Computed values

CsKF2 (R-3m) | DFT-PBEsol (remark: without LO-TO splitting) | top zone-centre optical mode 242 cm^-1